Computed values

Calculations on tetragonal CaMn2Si2C [P4/mmm] with DFT (r2SCAN) yield a volume dependence of the magnetic moment, ∂ln m/∂ln V of 1.36 and a bulk modulus of 103 GPa. Calculations on Li2CeUS4 [P2/m] with DFT (r2SCAN) yield a volume of 22 A^3/atom. With hybrid DFT (HSE06), we obtain for monoclinic Cr3(P2O7)2 [P21/c] a computed bandgap of 0.5 eV. Calculations on monoclinic Ni2RuIr [Cm] with DFT (r2SCAN) yield a Ni 3d PDOS per atom integrated over occupied states of 8.8, an occupied Ni 3d band center relative to the Fermi level of -2.01 eV, a Ru 4d PDOS per atom integrated over occupied states of 7.3, an occupied Ru 4d band center relative to the Fermi level of -3.32 eV, an Ir 5d PDOS per atom integrated over occupied states of 7.9 and an occupied Ir 5d band center relative to the Fermi level of -3.97 eV.